Simulation summary

According to r²SCAN, Ti3Sb in Pm-3n has a phonon contribution to the Helmholtz free energy (T = 50 K) of 34 meV atom⁻¹, a phonon contribution to the Helmholtz free energy (T = 100 K) of 31 meV atom⁻¹, a phonon contribution to the Helmholtz free energy (T = 200 K) of 15 meV atom⁻¹, a phonon contribution to the Helmholtz free energy (T = 298 K) of -11 meV atom⁻¹, a phonon contribution to the Helmholtz free energy (T = 600 K) of -135 meV atom⁻¹ and a phonon contribution to the Helmholtz free energy (T = 1000 K) of -358 meV atom⁻¹.